DFT results

thermal-mode ALD Ir on Ir(111) (precursor: IrCl3, co-reactant: H2O), doses: 10 Pa for 2 s then 100 Pa for 10 s, with 5 s purges | a mean-field microkinetic model on rev-vdW-DF2 (worse than guessing on published processes) (remark: this model missed its lab check; whether it grows is reversed if a metal atom can join or leave the film with one halogen; no growth of Ir; that may be false, as this functional puts deposition too far uphill; growth may be false, as a reactant would probably just condense) | net Ir growth per cycle (100 °C) 0.00 atoms/nm²